DFT results

We ran DFT (r2SCAN) on a Zn atom (bonded to 4 O; 2.74 Å from the defect) at an O vacancy holding two H (charge 0; as two H on metals; the missing O was bonded to 3 Ga; nearest metals Ga at 1.6 Å, Ga at 2.1 Å, Ga at 2.8 Å, Ga at 2.9 Å and Zn at 3.3 Å) in a-InGaZnO<sub>4</sub> (cooling rate 3 K/ps) (remark: such values missed their lab check; a learned potential made the glass; includes a lasting rearrangement of the glass) and found that its quadrupole coupling C_Q of ⁶⁷Zn is 12.2 MHz and its field-gradient asymmetry η is 0.83.